Computed values

MACE-MPA-0 (machine-learned potential) run on RuPt₄ (R3̄m, #166) finished: ΔHf = 0.00 eV atom⁻¹
PET-OMat-S (machine-learned potential) run on RbMg₄Sb₃ (P4/mmm, #123) finished: ΔHf = -0.47 eV atom⁻¹
HSE06 hybrid DFT run on Be₄Mg₃Se₂Te₅ (R3m, #160) finished: ΔHf = -0.74 eV atom⁻¹
DFT-LDA run on InGa₅N₆ (P3m1, #156) (remark: doubtful: it includes the strain energy of another functional's geometry) finished: ΔHf = -0.58 eV atom⁻¹
HSE06 hybrid DFT run on TiCu₂ (Cmcm, #63) (remark: doubtful: it includes the strain energy of another functional's geometry) finished: ΔHf = -0.05 eV atom⁻¹
HSE06 hybrid DFT run on ZnCd₂S₂Se (P1, #1) finished: ΔHf = -0.68 eV atom⁻¹
PET-MAD-S 1.6 (machine-learned potential) run on wurtzite AlAs (P6₃mc, #186) finished: ΔHf = -0.61 eV atom⁻¹; vs experiment: AlAs (F-43m): formation enthalpy -29 kcal/mol
DFT (PBEsol) run on K₂NaLiZn₂Te₄ (C222, #21) finished: ΔHf = -0.75 eV atom⁻¹